Formula, Space group, Case, Functional, Remark, Result, measured
CdInAlS4, -, isolated sheet, DFT (PBE), doubtful, direction-averaged hole mass m_h (harmonic mean) 0.742 m0, -
In2GaAlS6, P-6m2, -, r2SCAN meta-GGA, -, direction-averaged hole mass m_h (harmonic mean) 1.080 m0; polycrystalline shear modulus in the Voigt-Reuss-Hill approximation 32.80 GPa; Young's modulus (Voigt–Reuss–Hill average) 87.24 GPa; c11 123.1 GPa; c12 85.19 GPa, -
MoO3, -, "isolated sheet, biaxially strained in plane by -1.5%", DFT (PBEsol), -, direction-averaged hole mass m_h (harmonic mean) 1.159 m0; E_strained − E_unstrained 5.445 meV/atom, -
KLaHf2O6, P4/mmm, -, SCAN, doubtful, direction-averaged hole mass m_h (harmonic mean) 1.579 m0, -
AlVO4, P6_3mc, -, r2SCAN meta-GGA, doubtful, direction-averaged hole mass m_h (harmonic mean) 2.023 m0, -
Ga5AlN6, Cm, -, DFT (PBE), -, direction-averaged hole mass m_h (harmonic mean) 0.466 m0, -
HfSnS4, P-3m1, uniaxial [11-20] strain of +1.6%, r2SCAN+D3(BJ), doubtful, direction-averaged hole mass m_h (harmonic mean) 0.914 m0, -
PbCdTe2, P3m1, at 2 GPa, DFT-LDA, -, direction-averaged hole mass m_h (harmonic mean) 0.362 m0, -
ordered In0.75Al0.25P, Pm, same cell size and shape as In3AlAs4, LAK, -, direction-averaged hole mass m_h (harmonic mean) 0.231 m0, -
AlTaO4, Cmc2_1, same cell size and shape as ScTaO4, DFT (PBE), doubtful, direction-averaged hole mass m_h (harmonic mean) 1.335 m0, -
Mg3SeTe2, P-6m2, -, r2SCAN meta-GGA, -, direction-averaged hole mass m_h (harmonic mean) 0.417 m0, -
ordered HfSn0.5Si0.5O4, Pm, -, DFT (PBEsol), -, direction-averaged hole mass m_h (harmonic mean) 1.850 m0, -
Sr2TiSnO6, I4/m, biaxially strained by -4.5% in the (100) plane, DFT (PBEsol), doubtful, direction-averaged hole mass m_h (harmonic mean) 1.513 m0, -
Ba2PbSnO6, I4/m, at 6 GPa, GLLB-SC, doubtful, direction-averaged hole mass m_h (harmonic mean) 0.628 m0, -
ScIn2AlO6, R3, "+2% uniaxial strain along [0001], other dimensions held", RPBE, doubtful, direction-averaged hole mass m_h (harmonic mean) 2.225 m0, -
SnGeSi2O8, C2, +1.6% uniaxial strain along [100], DFT (PBEsol), -, direction-averaged hole mass m_h (harmonic mean) 3.391 m0; E_strained − E_unstrained 0.135 meV/atom; uniaxial stress σ (positive in tension) 0.453 GPa, -
LaScSi2O7, C2, biaxially strained by +1.6% in the (010) plane, DFT (PBE), -, direction-averaged hole mass m_h (harmonic mean) 2.546 m0; E_strained − E_unstrained 4.509 meV/atom; mean biaxial stress (tension positive) 3.611 GPa, -
ordered Hf0.5Zr0.5Si0.5Ge0.5O4, I-4m2, -, mBJ, -, direction-averaged hole mass m_h (harmonic mean) 3.247 m0, -
BeBrCl, Ima2, "uniaxially strained by +2% along [001], zero transverse strain", GLLB-SC, doubtful, direction-averaged hole mass m_h (harmonic mean) 3.969 m0, -
LiZnP, F-43m, +0.75% uniaxial strain along [110], SCAN, -, direction-averaged hole mass m_h (harmonic mean) 0.241 m0; E_strained − E_unstrained 0.373 meV/atom; uniaxial stress σ (positive in tension) 1.019 GPa, -
spinel MnGa2O4, -, -, r2SCAN meta-GGA, doubtful, direction-averaged hole mass m_h (harmonic mean) 3.590 m0, -
Li2BiNbO6, R3, -, r2SCAN meta-GGA, doubtful, direction-averaged hole mass m_h (harmonic mean) 2.257 m0, -
CsRbYTlCl6, F-43m, -, DFT (PBEsol), -, direction-averaged hole mass m_h (harmonic mean) 0.586 m0, -
Hf2GeO6, P-3m1, same cell size and shape as Hf2ZrO6, r2SCAN meta-GGA, -, direction-averaged hole mass m_h (harmonic mean) 0.978 m0, -
LiBiHf2O6, C2/m, biaxially strained by +0.8% in the (001) plane, DFT (PBE), -, direction-averaged hole mass m_h (harmonic mean) 2.165 m0; E_strained − E_unstrained 0.702 meV/atom; mean biaxial stress (tension positive) 1.084 GPa, -
HfSi2N4, P2_1/m, -, DFT (PBEsol), doubtful, direction-averaged hole mass m_h (harmonic mean) 1.561 m0, -
Ba2PbSnF8, P4mm, -, PBE+D3(BJ), -, direction-averaged hole mass m_h (harmonic mean) 1.984 m0, -
SrGe2O5, P-1, -, DFT (PBEsol), doubtful, direction-averaged hole mass m_h (harmonic mean) 2.691 m0, -
Li2ScYS4, C2/m, -, r2SCAN meta-GGA, -, direction-averaged hole mass m_h (harmonic mean) 0.829 m0, -
Sr2ZrSnO6, P4/mmm, -, r2SCAN meta-GGA, doubtful, direction-averaged hole mass m_h (harmonic mean) 1.367 m0, -
Ga5AlAs6, P3m1, biaxially strained by +1.2% in the (0001) plane, DFT (PBEsol), -, direction-averaged hole mass m_h (harmonic mean) 0.070 m0; E_strained − E_unstrained 3.023 meV/atom; mean biaxial stress (tension positive) 1.855 GPa, -
zinc-blende InP, F-43m, -2% uniaxial strain along [111], PBE+D3(BJ), -, direction-averaged hole mass m_h (harmonic mean) 0.118 m0; E_strained − E_unstrained 3.336 meV/atom; uniaxial stress σ (positive in tension) -2.058 GPa, "unstrained InP (zincblende, F-43m): hole mass = 0.6 m_e"